Calculated properties

At the r²SCAN+rVV10 level, t-phase Hf0.5Zr0.5O2 (P42/nmc) with 3.12% Ba (cation-site basis) and 1.56% compensating O vacancies (O-site basis) (polar-phase (111) in-plane lattice, ε∥ = +1%, this phase in its lowest-energy epitaxial orientation, single quasirandom Zr16Hf15BaO63 supercell) (remark: the tetragonal cell is distorted, and is tetragonal only on average) shows a mean Bader charge of Ba of 1.54 e, a mean Bader charge of Hf of 2.73 e, a mean Bader charge of Zr of 2.69 e and a mean Bader charge of O of -1.36 e.
At the r²SCAN+rVV10 level, vacancy-compensated Ba-doped Pca2₁ ZrO2, Ba on 3.12% of cation sites and vacancies on 1.56% of O sites ((001) film, -1% biaxial strain, one Zr31BaO63 SQS) shows a mean Bader charge of Ba of 1.53 e, a mean Bader charge of Zr of 2.68 e and a mean Bader charge of O of -1.34 e.
At the r²SCAN+rVV10 level, Ba-substituted Pbca HfO2 (antipolar orthorhombic), Ba/(all cations) = 3.12%, compensating O vacancy site fraction = 1.56% (polar-phase (111) in-plane lattice, ε∥ = +2%, this phase in its lowest-energy epitaxial orientation, single quasirandom Hf31BaO63 supercell) shows a mean Bader charge of Ba of 1.54 e, a mean Bader charge of Hf of 2.73 e and a mean Bader charge of O of -1.37 e.
According to r²SCAN+rVV10, t-phase HfO2 (P42/nmc) with 9.38% Ba (cation-site basis) and 4.69% compensating O vacancies (O-site basis) (unstressed, disorder represented by a single Hf29Ba3O61 quasirandom cell) (remark: the tetragonal cell is distorted, and is tetragonal only on average) has a mean Bader charge of Ba of 1.54 e, a mean Bader charge of Hf of 2.72 e and a mean Bader charge of O of -1.37 e.